Calculated properties

crystal, space group, system, functional, remark, volume [Å³/atom]
Au6Nb2Ta, No. 166, -, DFT (PBEsol), -, 17
Mn2ZrO6, No. 162, pressure: 2.5 GPa, MACE-MPA-0 (machine-learned potential), not the ground state, 11
GaAlMg3Se6, No. 160, -, rVV10, -, 25
SnCoMnTi, No. 216, -, DFT (LDA), -, 13
CoRu4Mo, No. 146, ε_biax = -0.8% in the (0001) plane, r2SCAN+rVV10, -, 13
SiGa, No. 38, -, DFT (PBEsol), -, 16
Sr6ZrO8, Fm-3m, at 4 GPa, PET-OMat-S+D3(BJ) (machine-learned potential), -, 17
Ti2HfC3, No. 156, -, WC, -, 14
Ti2NbAl5, I4/mmm, -, DFT (LDA), -, 15
half-Heusler PtMgSb, -, ε_biax = -0.5% in the (110) plane, LAK, -, 21
NiVBaAs2, No. 119, -, DFT (PBEsol), -, 20
B2NAs, No. 115, +1.6% [001] uniaxial strain, r2SCAN+rVV10, -, 10
Mg2Ti3, No. 166, -, DFT (r2SCAN), -, 19
WMoSi4, No. 65, -, rev-vdW-DF2, -, 14
Ca6S5Te, No. 12, -, DFT (PBEsol), -, 24
PtBe5, No. 216, ε_biax = -1.2% in the (001) plane, DFT (r2SCAN), -, 9